Calculated properties

crystal & symmetry & system & method & remark & result \\
\hline
a-InGaZnO (In:Ga:Zn = 4:1:1) & - & Zn atom (bonded to 5 O; to 6 O without the defect; 3.91 Å from the defect) at an O vacancy (charge +2; the missing O was bonded to 4 In; nearest metals In at 2.0 Å, In at 2.3 Å, In at 2.5 Å, In at 2.6 Å and In at 3.1 Å) & LAK on r²SCAN geometries & such values missed their lab check; a learned potential made the glass; includes a lasting rearrangement of the glass & C_Q (e²qQ/h) of ⁶⁷Zn 9.4 MHz \\
carbon & Fd-3m & substitutional Co, M$_{tot}$ = 2 μ_B at q = -1, M$_{tot}$ = 3 μ_B at q = -2 & HSE06 & - & ε(-/2-) − E$_v$ 4.51 eV; E$_c$ − ε(-/2-) 0.79 eV \\